DFT results

According to PBE, the (100) surface of MoGeSi [I4mm] (4.9 Å film) has an average nearest-neighbor distance of 2.502 Å, a height difference between the highest and lowest nuclei in the film of 3.651 Å and a min. internuclear distance of 2.362 Å.
At the PBE level, the (010) surface of orthorhombic FeCo [#65] (film thickness 8.1 Å) shows an average nearest-neighbor distance of 2.411 Å, a height difference between the highest and lowest nuclei in the film of 6.179 Å and a min. internuclear distance of 2.373 Å.
According to PBE, the (010) surface of monoclinic Ge2BiSbTe5 [#8] (film thickness 6.2 Å) has an average nearest-neighbor distance of 2.794 Å, a height difference between the highest and lowest nuclei in the film of 3.618 Å and a min. internuclear distance of 2.711 Å.
According to r2SCAN, the (11-20) surface of In2GaAl2P5 [R3m] (6.0 Å film) has an average nearest-neighbor distance of 2.375 Å, a height difference between the highest and lowest nuclei in the film of 4.631 Å and a min. internuclear distance of 2.317 Å.